Computed values

At the r²SCAN level, a 2D slab of AsP shows an ionisation energy of 6.01 eV.
According to rVV10, Se₈SiTa₄(0 0 1) surface (No. 216) (10.3 Å thin film) has an ionisation energy of 4.43 eV.
According to HISS, S₂SeTe₂Zn₅(1 0 0) surface (No. 119) (4.0 Å thin film) has an ionisation energy of 5.90 eV.
According to r2SCAN+D3(BJ), the (11-20) surface of Rb2LiRhH6 (P-3m1) (11.8 Å film) has an ionisation energy of 4.41 eV.
At the PBEsol level, a (112̄0)-oriented surface of neodymium aluminum hydride NdAlH₆ (No. 166) (15.7 Å thin film) (remark: doubtful) shows an ionisation energy of 4.79 eV.
When GaTe (C2/m) is measured, the ionisation energy is 4.95 eV. At the LDA level, a sheet of GaTe (R-3m) (1 layer) shows an ionisation energy of 5.47 eV.
At the vdW-DF2 level, a 2D slab of F₈Ge₂Zr (No. 12) (1-layer) shows an ionisation energy of 7.75 eV.
Experiment gives GaAs (F-43m) an ionisation energy of 5.4 eV (single crystal, (100) face, 298 K, photoemission yield spectroscopy). According to SCAN+rVV10, a (1 0 0)-oriented surface of gallium arsenide GaAs (No. 136) (17.3 Å thin film) has an ionisation energy of 5.22 eV.
According to r2SCAN+D3(BJ), a 2D slab of Se₃Sn₂Te (No. 6) (2-layer slab) (remark: doubtful) has an ionisation energy of 5.81 eV.
According to PBEsol, a (112̄0)-oriented surface of calcium hafnium oxide CaHfO₃ (No. 148) (8.3 Å thin film) has an ionisation energy of 6.19 eV.
At the HSE06 level, a 2D slab of thallium hafnium selenide Tl₂HfSe₃ (No. 11) (2-layer slab) shows an ionisation energy of 4.13 eV.
At the HSE06 level, AlAsInP(0 1 0) surface (No. 8) (10.2 Å thin film) shows an ionisation energy of 5.72 eV.
According to r2SCAN+D4, the (100) surface of CdZn2SSe2 (I-4m2) (10.0 Å film) has an ionisation energy of 5.85 eV.
According to r2SCAN+rVV10, the (110) surface of Pb5S3Se2 (I4/mmm) (12.0 Å film) has an ionisation energy of 4.56 eV.
At the GAM level, Au₂PRbSe₄(0 1 0) surface (No. 23) (4.0 Å thin film) shows an ionisation energy of 5.07 eV.
According to HSE06@PBE, mixed-valence perovskite AuBr₃Cs(1 0 0) surface (7.6 Å thin film) has an ionisation energy of 7.02 eV.
According to r2SCAN+D3(BJ)-ATM, a (0 1 0)-oriented surface of francium thallium iodide Fr₂Tl₃I₅ (No. 12) (5.1 Å thin film) has an ionisation energy of 5.28 eV.
According to PBEsol, a (1 0 0)-oriented surface of rubidium magnesium silver telluride RbMgAgTe₂ (No. 119) (9.0 Å thin film) has an ionisation energy of 4.25 eV.
According to r²SCAN, monoclinic GdNbO₄(1 1 0) surface (4.8 Å thin film) has an ionisation energy of 6.10 eV.
At the vdW-DF2 level, a (1 1 0)-oriented surface of silver lead bromide Ag₂PbBr₄ (No. 12) (12.7 Å thin film) shows an ionisation energy of 6.62 eV.
At the HSE06 level, the (001) surface of K5HBr4 (I4/mmm) (16.0 Å film) shows an ionisation energy of 5.03 eV.
According to r²SCAN, the (110) surface of MgZn3O4 (Cmcm) (11.0 Å film) has an ionisation energy of 5.50 eV.
At the HSE06 level, a (1 0 0)-oriented surface of lithium gadolinium oxide LiGdO₂ (No. 62) (11.3 Å thin film) shows an ionisation energy of 6.67 eV.
According to r²SCAN, a (0 1 0)-oriented surface of actinium lanthanum sulfide AcLaS₄ (No. 8) (10.3 Å thin film) has an ionisation energy of 4.90 eV.
At the PBEsol level, the (100) surface of Zn2SiF8 (C2/m) (8.7 Å film) shows an ionisation energy of 8.42 eV.
According to EV93, Cs₂H₆Si(112̄0) surface (No. 164) (5.7 Å thin film) has an ionisation energy of 3.22 eV.
At the HSE06 level, a slab model of the (100) surface of AgBS₂ (~13 Å thick, indexed on the ordered crystal's axes, outermost S replaced by O) shows an ionisation energy of 6.32 eV.
According to HISS, a (0 1 0)-oriented surface of cadmium zinc sulfide Cd₂Zn₃S₅ (No. 8) (7.8 Å thin film) has an ionisation energy of 7.07 eV.
At the TASK level, a 2D slab of Mo₂S₆Se₄W₃ (No. 8) (2-layer slab) shows an ionisation energy of 5.27 eV.
At the rMS-RPBEl level, a 2D slab of Mo₂S₃Se₃Ti (No. 8) (2-layer slab) (remark: doubtful) shows an ionisation energy of 5.73 eV.
According to PBEsol, AlAsGa₄P₄(1 0 0) surface (No. 119) (3.9 Å thin film) has an ionisation energy of 5.41 eV.
According to PBEsol, a (1 0 0)-oriented surface of barium strontium zinc phosphide BaSrZnP₂ (No. 36) (4.2 Å thin film) has an ionisation energy of 2.48 eV.